Calculated properties

PBE0-D3(BJ)//ωB97X-D3(BJ) run on gas-phase dissociation Si(iPr)Cl2 → SiCl2 + iPr (remark: not checked against measurements) finished: bond strength (BDE, 0 K) = 1.84 eV
ωB97M-V//ωB97X-D3(BJ) run on gaseous Fe(CO)4(PH3), name: tetracarbonyl(phosphine)iron finished: cation energy change on optimisation from the neutral molecule's geometry = -0.93 eV